Mg10Si3O14(OH)4 (Pnn2)
functional: PBE
bulk elastic modulus: 136 GPa
experiment: Mg10Si3O14(OH)4 (superhydrous B, Pnnm): bulk modulus 153.83 GPa (Hill average of single-crystal elastic constants)

V2GeC (P63/mmc)
functional: PBEsol
isotropic shear modulus: 112 GPa
isotropic Young's modulus: 282 GPa
polycrystalline Poisson's ratio ν: 0.264
elastic tensor component C11: 316 GPa
elastic tensor component C12: 131 GPa
elastic tensor component C13: 148 GPa